{"compound": "amorphous Sb22Si19Ge12Se47", "method": "r2SCAN+rVV10", "remark": "a learned potential made the glass", "dens. [g/cm^3]": 4.303, "Young's modulus (Y) [GPa]": 21.2, "average atomic coordination": 2.86, "mean nearest-neighbour bond distance [Å]": 2.483, "formation energy E_f [eV per atom]": -0.194}
{"compound": "amorphous Ga33Si30Sn21Mg16 oxide", "method": "DFT (r2SCAN)", "remark": "a learned potential made the glass", "zero-frequency dielectric constant": 8.65}
{"compound": "melt-quenched amorphous Ge–Te–Se (17 at.% Ge, 9 at.% Te and 74 at.% Se)", "method": "r2SCAN with HSE06's shift", "remark": "a learned potential made the glass", "index of refraction at 1550 nm": 2.683}
{"compound": "melt-quenched amorphous Al-Hf-La-O-N (cation ratio Al:Hf:La = 54:37:9, N/(N+O) = 0.15)", "method": "DFT (r2SCAN)", "remark": "a learned potential made the glass", "zero-frequency dielectric constant": 16.1}